Calculated properties

Calculations on C₃Sc₄Sn₃V₂ (C2/c) with r2SCAN yield a V atomic magnetic moment μ(V) of 0.45 Bohr magnetons. With r²SCAN+rVV10, we obtain for (C₆H₄S₄)(C₆O₂I₄) (P1̄) an O atomic magnetic moment μ(O) of 0.09 Bohr magnetons. With r2SCAN, we obtain for CoCu₂La₄ (C2/m) a Co atomic magnetic moment μ(Co) of 0.16 Bohr magnetons. Calculations on Ba₄MnP₄ (P4₂/nmc) with r²SCAN+rVV10 yield a Mn atomic magnetic moment μ(Mn) of 3.13 Bohr magnetons and a P atomic magnetic moment μ(P) of -0.10 Bohr magnetons. Calculations on C₁₀H₁₈Cu₂N₄O₁₀ (P1̄) with r²SCAN+rVV10 yield a Cu atomic magnetic moment μ(Cu) of 0.66 Bohr magnetons. Calculations on MgNiCoF6 (P-31c) with r²SCAN+U yield a Ni atomic magnetic moment μ(Ni) of -1.77 Bohr magnetons and a Co atomic magnetic moment μ(Co) of 2.64 Bohr magnetons. With r2SCAN, we obtain for LaO₃Pt (P2₁/m) a Pt atomic magnetic moment μ(Pt) of 0.38 Bohr magnetons. Calculations on Fe₈LaV₄ (I4/mmm) with r2SCAN yield a La atomic magnetic moment μ(La) of -0.32 Bohr magnetons and a V atomic magnetic moment μ(V) of -1.44 Bohr magnetons. Calculations on Ga₂Ni₉V (P4/mmm) with r2SCAN yield a V atomic magnetic moment μ(V) of -0.14 Bohr magnetons. Calculations on AlB₂CeO₆ (R3̄) with r²SCAN+U yield a Ce atomic magnetic moment μ(Ce) of 0.96 Bohr magnetons. Calculations on CrSn3Se6 (R3) with r²SCAN+rVV10 yield a Cr atomic magnetic moment μ(Cr) of 2.82 Bohr magnetons. With r2SCAN, we obtain for CoNiIr2 (C2/m) a Co atomic magnetic moment μ(Co) of 2.12 Bohr magnetons, a Ni atomic magnetic moment μ(Ni) of 0.85 Bohr magnetons and an Ir atomic magnetic moment μ(Ir) of 0.47 Bohr magnetons. With r²SCAN+U, we obtain for AsGeNiO₆ (P3̄1c) a Ni atomic magnetic moment μ(Ni) of 1.82 Bohr magnetons and an O atomic magnetic moment μ(O) of 0.18 Bohr magnetons. With r²SCAN+U+rVV10, we obtain for TlVHCl6 (P1) a V atomic magnetic moment μ(V) of 0.93 Bohr magnetons. With r²SCAN+rVV10, we obtain for CrCs₂Se₃ (Cmcm) a Cr atomic magnetic moment μ(Cr) of 2.35 Bohr magnetons. Calculations on CoO₁₂Pu₃Rb₂ (R3̄m) with r2SCAN yield a Co atomic magnetic moment μ(Co) of -0.05 Bohr magnetons. With r2SCAN, we obtain for W6Co6C (Fd-3m) a W atomic magnetic moment μ(W) of 0.03 Bohr magnetons. With r2SCAN, we obtain for AlCa₅Ga₂ (I4/mcm) an Al atomic magnetic moment μ(Al) of -0.05 Bohr magnetons. With r2SCAN, we obtain for AgLa₃Ni (C2/m) a Ni atomic magnetic moment μ(Ni) of 0.04 Bohr magnetons. Calculations on AsBa₂CaO₆ (Fm3̄m) with r2SCAN yield an O atomic magnetic moment μ(O) of 0.16 Bohr magnetons. With r²SCAN+rVV10, we obtain for Mn₂NbS₆ (C2/m) a Mn atomic magnetic moment μ(Mn) of 2.78 Bohr magnetons and a Nb atomic magnetic moment μ(Nb) of -0.22 Bohr magnetons. With r²SCAN+rVV10, we obtain for Bi₂Cs₃PuTe₆ (C2/m) a Pu atomic magnetic moment μ(Pu) of 4.98 Bohr magnetons. Calculations on Br₈InK₂Np (P2/m) with r²SCAN+rVV10 yield a Np atomic magnetic moment μ(Np) of 3.73 Bohr magnetons. Calculations on CdF₈Hg₂Li (P1̄) with r2SCAN yield a Hg atomic magnetic moment μ(Hg) of 0.16 Bohr magnetons.